DFT results

Task: estimate the r2SCAN result for Y(Nb) in B-Nb2O5 (C2/c) (on 1 of 8 sublattice sites).
Answer: net spin moment of the cell 2 μB and largest spin moment on one atom 0.665 μB

Q: What does PBEsol give for GaIn4As3Sb2 (Cm)?
A: The elastic Debye temperature is 228.5 K.